r2SCAN+rVV10 run on NaSH·H2O [#12] finished: distance to the next valence band = 0.00 eV
r2SCAN run on NaLiP2O6 [#15] finished: distance to the next valence band = 0.00 eV